[ωB97X-D3(BJ)] gaseous MnI(CO)3⁻, doublet, anion of: tricarbonyliodomanganese: net Hirshfeld charge on the Mn atom = -0.07 e, net Hirshfeld charge on the I atom = -0.38 e, q_Hirshfeld per CO ligand = -0.18 e, Hirshfeld spin density on Mn = 0.87, Hirshfeld spin density on I = 0.07, lowest CO ligand spin population (Hirshfeld) = -0.02
[ωB97X-D3(BJ)] gaseous MnOCl2⁻, quintet, anion of: dichlorooxomanganese: net Hirshfeld charge on the Mn atom = 0.28 e, net Hirshfeld charge on the O atom = -0.43 e, Hirshfeld charge per Cl atom = -0.43 e, Hirshfeld spin density on Mn = 4.31, Hirshfeld spin density on O = -0.53, integrated spin density on each Cl atom (Hirshfeld partitioning) = 0.11
[ωB97X-D3(BJ)] gaseous MnCl(CO)2⁻, quartet, anion of: dicarbonylchloromanganese (remark: a ground state's spin is unsure): net Hirshfeld charge on the Mn atom = 0.04 e, net Hirshfeld charge on the Cl atom = -0.44 e, q_Hirshfeld per CO ligand = -0.30 e, Hirshfeld spin density on Mn = 3.57, Hirshfeld spin density on Cl = 0.09, spin population of each coordinated CO from Hirshfeld analysis = -0.33
[ωB97X-D3(BJ)] gaseous MnOCl2⁺, quintet, rearranged, cation of: dichlorooxomanganese: net Hirshfeld charge on the Mn atom = 0.77 e, net Hirshfeld charge on the O atom = -0.10 e, lowest Hirshfeld (stockholder) charge at any one chlorine centre = 0.00 e, Hirshfeld charge of the most positive chlorine atom = 0.33 e, Hirshfeld spin density on Mn = 4.00, Hirshfeld spin density on O = -0.09
[ωB97X-D3(BJ)] gaseous Mn(CO)⁻, quintet, anion of: carbonylmanganese: net Hirshfeld charge on the Mn atom = -0.60 e, Hirshfeld fragment charge of CO = -0.40 e, Hirshfeld spin density on Mn = 4.57, Hirshfeld spin population on the carbonyl ligand = -0.56